Crystal & Case & Functional & Remark & Initial-state Ga 1s core-level binding energy shift relative to the Ga average in the defect-free film [eV] & Ga 1s binding energy shift without final-state effects, relative to the same atom in the absence of the defect [eV] \\
\hline
amorphous Ga2O3 & Ga atom (bonded to 4 O; 3.27 Å from the defect) at an O vacancy (charge 0; the missing O was bonded to 3 Ga; nearest metals Ga at 1.3 Å, Ga at 1.7 Å, Ga at 3.0 Å, Ga at 3.2 Å and Ga at 3.3 Å) & DFT-r2SCAN & not checked against measurements; a learned potential made the glass; includes a lasting rearrangement of the glass; with the core hole its sign may differ & 0.06 & 0.04 \\
amorphous In-Ga-Zn-O (In:Ga:Zn = 1:1:2) & Ga atom (bonded to 4 O; 2.80 Å from the defect) at interstitial H (charge -1; as a hydroxyl; nearest metals Zn at 2.3 Å, Zn at 2.3 Å, Ga at 2.5 Å, Ga at 2.8 Å and In at 3.0 Å) & DFT-r2SCAN & not checked against measurements; a learned potential made the glass; metals trap two of the electrons, and in HSE06 such forms are almost never as stable as charge +1; without the cell's charged background, about 0.2 eV higher per unit of positive charge; with the core hole its sign may differ & -0.01 & 0.06 \\
amorphous In-Ga-Zn-O (In:Ga:Zn = 1:4:1) & Ga atom (with a share of the trapped electrons; neighbours O at 1.85, 1.88 and 2.08 Å; nearest metal In at 2.65 Å; 3.49 Å from the defect) at interstitial H (charge -1; as a hydroxyl; nearest metals Ga at 2.4 Å, In at 2.4 Å, Ga at 2.6 Å, Ga at 2.7 Å and Ga at 3.3 Å) & DFT-r2SCAN & not checked against measurements; a learned potential made the glass; metals trap two of the electrons, and in HSE06 such forms are almost never as stable as charge +1; includes a lasting rearrangement of the glass; without the cell's charged background, about 0.2 eV higher per unit of positive charge; with the core hole its sign may differ & -0.18 & -0.20 \\
low-density amorphous structure of InGaZnO$_4$ at 5.24 grams per cubic centimetre & Ga atom (bonded to 4 O; 1.90 Å from the defect) at an O vacancy (charge +2; the missing O was bonded to 1 In and 2 Ga; nearest metals Ga at 1.9 Å, Ga at 2.0 Å, In at 2.6 Å, In at 3.0 Å and Zn at 3.5 Å) & DFT-r2SCAN & not checked against measurements; a learned potential made the glass; without the cell's charged background, about 0.2 eV higher per unit of positive charge; with the core hole its sign may differ & 0.27 & 0.32 \\
amorphous In-Ga-O with In:Ga = 1:5 & Ga atom (bonded to 5 O; 4.00 Å from the defect) at an O vacancy holding one H (charge -1; as H on metal; the missing O was bonded to 3 Ga; nearest metals Ga at 1.6 Å, In at 1.8 Å, Ga at 2.1 Å, Ga at 3.1 Å and Ga at 3.4 Å) & DFT-r2SCAN & not checked against measurements; a learned potential made the glass; metals trap two of the electrons, and in HSE06 such forms are almost never as stable as charge +1; without the cell's charged background, about 0.2 eV higher per unit of positive charge; with the core hole its sign may differ & -0.22 & -0.27 \\
amorphous In-Ga-Zn-O (In:Ga:Zn = 1:3:2) & Ga atom (bonded to 4 O; 3.98 Å from the defect) at an O vacancy holding one H (charge -1; as H on metal; the missing O was bonded to 1 In and 2 Ga; nearest metals Ga at 1.5 Å, Ga at 1.7 Å, In at 2.7 Å, Zn at 3.1 Å and In at 3.5 Å) & DFT-r2SCAN & not checked against measurements; a learned potential made the glass; metals trap two of the electrons, and in HSE06 such forms are almost never as stable as charge +1; without the cell's charged background, about 0.2 eV higher per unit of positive charge; with the core hole its sign may differ & 0.14 & -0.19 \\
amorphous In-Ga-Zn-O (In:Ga:Zn = 1:1:4) & Ga atom (neighbours O at 1.87, 1.92, 1.94, 1.95 and 2.02 Å; nearest metal Zn at 2.99 Å; 2.47 Å from the defect) at interstitial H (charge +1; as a hydroxyl; nearest metals Ga at 2.5 Å, Zn at 2.5 Å, Zn at 2.6 Å, Zn at 2.7 Å and In at 2.8 Å) & DFT-r2SCAN & not checked against measurements; a learned potential made the glass; without the cell's charged background, about 0.2 eV higher per unit of positive charge; with the core hole its sign may differ & 0.19 & 0.23 \\
amorphous In-Ga oxide (In:Ga = 1:2) & Ga atom (bonded to 4 O and 1 H; to 5 O without the defect; 2.08 Å from the defect) at an O vacancy holding one H (charge +1; as H on metal; the missing O was bonded to 1 In and 3 Ga; nearest metals Ga at 2.1 Å, Ga at 2.1 Å, In at 2.2 Å, Ga at 2.4 Å and Ga at 3.2 Å) & DFT-r2SCAN & not checked against measurements; a learned potential made the glass; without the cell's charged background, about 0.2 eV higher per unit of positive charge; with the core hole its sign may differ & 0.64 & 0.27 \\
amorphous In-Ga-Zn-O (In:Ga:Zn = 3:1:2) & Ga atom (bonded to 4 O; 3.40 Å from the defect) at interstitial H (charge -1; as H on metal; nearest metals Zn at 1.6 Å, Zn at 1.7 Å, Ga at 3.1 Å, In at 3.3 Å and In at 3.3 Å) & DFT-r2SCAN & not checked against measurements; a learned potential made the glass; usually not the lowest form at this charge; without the cell's charged background, about 0.2 eV higher per unit of positive charge; with the core hole its sign may differ & -0.38 & -0.05 \\
amorphous In-Ga-O with In:Ga = 1:1 & Ga atom (bonded to 4 O; 3.72 Å from the defect) at an O vacancy (charge +2; the missing O was bonded to 2 In and 1 Ga; nearest metals In at 2.2 Å, In at 2.4 Å, Ga at 2.8 Å, Ga at 3.1 Å and Ga at 3.4 Å) & DFT-r2SCAN & not checked against measurements; a learned potential made the glass; includes a lasting rearrangement of the glass; without the cell's charged background, about 0.2 eV higher per unit of positive charge; with the core hole its sign may differ & 0.09 & 0.13 \\
amorphous Ga-Zn-O with Ga:Zn = 1:2 & Ga atom (bonded to 5 O; 2.57 Å from the defect) at interstitial H (charge -1; as a hydroxyl; nearest metals Ga at 2.3 Å, Ga at 2.5 Å, Ga at 2.6 Å, Zn at 3.1 Å and Zn at 3.1 Å) & DFT-r2SCAN & not checked against measurements; a learned potential made the glass; metals trap two of the electrons, and in HSE06 such forms are almost never as stable as charge +1; without the cell's charged background, about 0.2 eV higher per unit of positive charge; with the core hole its sign may differ & 0.13 & 0.02 \\
amorphous In-Ga-Zn-O (In:Ga:Zn = 2:1:1) & Ga atom (bonded to 4 O; 3.94 Å from the defect) at interstitial H (charge -1; as H on metal; nearest metals Zn at 1.6 Å, Zn at 1.7 Å, In at 2.6 Å, Ga at 2.9 Å and Zn at 3.2 Å) & DFT-r2SCAN & not checked against measurements; a learned potential made the glass; usually not the lowest form at this charge; includes a lasting rearrangement of the glass; without the cell's charged background, about 0.2 eV higher per unit of positive charge; with the core hole its sign may differ & 0.13 & 0.00 \\
amorphous In-Ga-Zn-O (In:Ga:Zn = 10:1:1) & Ga atom (bonded to 4 O; 3.58 Å from the defect) at an O vacancy holding one H (charge +1; as H on metal; the missing O was bonded to 3 In; nearest metals In at 1.8 Å, In at 2.2 Å, In at 2.3 Å, In at 3.2 Å and In at 3.6 Å) & DFT-r2SCAN & not checked against measurements; a learned potential made the glass; without the cell's charged background, about 0.2 eV higher per unit of positive charge; with the core hole its sign may differ & -0.10 & 0.09 \\
amorphous In-Ga-Zn-O (In:Ga:Zn = 2:3:1) & Ga atom (bonded to 4 O; 3.34 Å from the defect) at interstitial H (charge -1; as a hydroxyl; nearest metals Ga at 2.5 Å, Ga at 2.7 Å, In at 2.8 Å, In at 3.0 Å and Ga at 3.2 Å) & DFT-r2SCAN & not checked against measurements; a learned potential made the glass; it may ionize in a larger cell; metals trap two of the electrons, and in HSE06 such forms are almost never as stable as charge +1; without the cell's charged background, about 0.2 eV higher per unit of positive charge; with the core hole its sign may differ & 0.08 & 0.00 \\
amorphous In-Ga oxide (In:Ga = 2:1) & Ga atom (bonded to 4 O; 3.10 Å from the defect) at an O vacancy holding one H (charge +1; as H on metal; the missing O was bonded to 2 In and 1 Ga; nearest metals In at 1.9 Å, In at 2.1 Å, Ga at 2.6 Å, Ga at 3.1 Å and Ga at 3.3 Å) & DFT-r2SCAN & not checked against measurements; a learned potential made the glass; without the cell's charged background, about 0.2 eV higher per unit of positive charge; with the core hole its sign may differ & -0.51 & -0.50 \\